Computed values

The (10-10) surface of BaPdO3 in P63mc (14.7 Å film) was studied in HISS, where its calculated E<sub>g</sub>^dir equals 4.368 eV.

A sheet of TaMo3ReS10 in Cm (2 layers) was studied in vdW-DF-cx, where its calculated E<sub>g</sub>^dir equals 0.568 eV.